| compound | system | method | remark | result |
|---|---|---|---|---|
| a-InGaZnO4 obtained at a quenching rate of 3 K ps⁻¹ | Zn atom (bonded to 4 O; 3.12 Å from the defect) at interstitial H (charge +1; as a hydroxyl; nearest metals Ga at 2.4 Å, Zn at 2.5 Å, In at 2.6 Å, In at 3.1 Å and Zn at 3.1 Å) | LAK on r²SCAN geometries | such values missed their lab check; a learned potential made the glass | electric quadrupole interaction constant C_Q(⁶⁷Zn) 26.5 MHz |
| IrCl3 + H2O2 → Ir(OOH)Cl2 + HCl (gas-phase protonolysis) | - | ωB97X-D3(BJ) | a ground state's spin is unsure | entropy change of the reaction at 298 K and 1 bar -21.8 J/(mol K); ΣZPE(products) − ΣZPE(reactants) -8.1 kJ mol⁻¹ |
| gaseous WCl5(OEt) | name: pentachloro(ethoxo)tungsten | binary-encounter-Bethe (BEB) theory on G0W0 levels//ωB97X-D3(BJ) | not checked against measurements | total cross section for ionization by electron impact at 100 eV 28.5 Å²; total cross section for ionization by electron impact at 200 eV 22.3 Å²; total cross section for ionization by electron impact at 500 eV 12.9 Å²; total cross section for ionization by electron impact at 1000 eV 7.78 Å² |
| the aqueous cleavage of the W-O bond of WO2(OH)-OWO2OH (a cluster model of WO3) by F⁻ | no further explicit waters, etchant at 1 mol/L, a path on which the metal first binds the new group | r²SCAN-D4/SMD//B3LYP-D4 | this method missed its lab check; the change with temperature is unreliable; the metal has fewer neighbors than in many solids, so may react far more easily than its film; the metal may hold too few waters; with so few waters the barrier may be far off; ωB97M-V's barriers on metals are below measured ones; forms with a further bridge, which can be much lower, were left out | base-10 logarithm of the per-bond Eyring rate in s⁻¹ at 80 °C and an etchant concentration of 1 mol L⁻¹ 9.4 |
| clean monoclinic ZrO2(-111) slab | surface Zr atom (bonded to 6 O, and to C of the adsorbate; 0.9 Å below the adsorbate-free surface's top heavy atom) beside intact adsorbed GaEt3, surface coverage 0.75 nm⁻² | PBEsol ΔSCF on r²SCAN+rVV10 geometries | its lab check passed, but had no case like this; its calibration, in a metal, may not carry over; less sure for a transition metal in a compound | BE(Zr 3d5/2) relative to E_vac of the surface prior to adsorption (single-line experimental calibration) 186.40 eV |
| gaseous Ti(C10H18N2P)3 (C10H18N2P has SMILES CC(C)(C)c1n[n-]c(C(C)(C)C)p1) | from the crystal with space group P-1, 2 formula units per primitive cell, an ordered model of a disordered crystal | rev-vdW-DF2 | - | total dipole moment 0.07 D; Ti-N bond length (avg.) 2.045 Å |
| manganese interfacial diffusion at the coincidence-lattice interface of Ru(0001) against Ti-terminated TiN(111) | 16:13 heterointerface supercell, azimuthal angle 13.9°, misfit strain of 0.3% and 0.3% accommodated in TiN | RPBE | the same calculation in r2SCAN missed its lab check; an idealized interface | ΔE_seg (reference: most stable solute site in bulk Ru, negative = segregation favored) -0.10 eV |
| gaseous benzotriazole | - | G0W0@ωB97X-D3(BJ)//ωB97X-D3(BJ) | - | binding energy of the occupied level numbered 13 from the HOMO, degenerate sets counted once 18.4 eV |